Calculated properties

Ni2 Sb1 Sn1 Ti2 (I-42d) | DFT (r2SCAN) | 3d-projected local density of states at the Fermi level per eV per titanium atom: 1.11 | 3d-projected local density of states at the Fermi level per eV per nickel atom: 0.43 | 5s-projected local density of states at the Fermi level per eV per tin atom: 0.006 | 5p-projected local density of states at the Fermi level per eV per tin atom: 0.16 | 5s-projected local density of states at the Fermi level per eV per antimony atom: 0.008 | 5p-projected local density of states at the Fermi level per eV per antimony atom: 0.14
Au5 Sb1 Zn1 (P4/mmm) | DFT (r2SCAN) | 5d-projected local density of states at the Fermi level per eV per gold atom: 0.11 | 3d-projected local density of states at the Fermi level per eV per zinc atom: 0.004 | 5s-projected local density of states at the Fermi level per eV per antimony atom: 0.058 | 5p-projected local density of states at the Fermi level per eV per antimony atom: 0.67